Simulation summary

| compound | system | theory | remark | log₁₀ of the equilibrium fractional surface coverage of the undissociated molecule at 400 °C, reactions excluded |
|---|---|---|---|---|
| amorphous Ta2O5 with 4.7 OH per nm² | MoCl5 adsorbed on a full inhibitor layer of acetylacetone (enol) (bound by Hacac + OH* → C5H7O2* + H2O; 3.1 per nm²), 1.27 nm² cell, gas at 10 Pa | transition-state theory on HSE06-D3(BJ)//r2SCAN+rVV10 | not checked against measurements; one patch of a glass that a learned potential made; the slab has a lower form; with estimated vibrations | -5.7 |